BaxPb1−xHfO3 (x = 0.5)/BaxPb1−xSnO3 (x = 0.5) heterostructure, coherently strained to (001)-oriented Ba0.5Pb0.5HfO3; a dielectric-dependent hybrid + SOC; barrier height for holes going from Ba0.5Pb0.5HfO3 to Ba0.5Pb0.5SnO3: 0.573 eV; calculated band gap of Ba0.5Pb0.5HfO3: 4.485 eV; calculated band gap of Ba0.5Pb0.5SnO3: 2.922 eV
NiB contact on β-Ga2O3(001); r2SCAN; interfacial energy: 1.25 J/m²